GaN, Ir substituting for Ga, charge -1, spin 3/2, about C3v symmetry, nucleus: Ga with 4 N at 1.91 to 1.95 Å, 3.25 Å from the atom with the most spin, mean of 3 alike by HSE (remark: the isotropic part lacks core polarization) -> gallium-69 contact hyperfine constant 4.36 MHz, anisotropic part (A∥ − a_iso)/2 of the ⁶⁹Ga hyperfine interaction -0.66 MHz